Simulation summary

formula  space group  case  method  remark  theoretical smallest valence-to-conduction band gap at the same k-point [eV]
Rb2Mg2SbBi  P4mm  -1% uniaxial strain along [001]  HSE06@PBE  -  1.304
MoSTe  #164  -  r²SCAN  doubtful: the gap is so narrow that the bands may be crossed or inverted  1.489
C<sub>3</sub>Si  #44  +2% strain applied along the [100] axis  PBEsol  -  1.150
CuO<sub>4</sub>ScSi  #24  at a pressure of 3 GPa  r²SCAN  -  1.800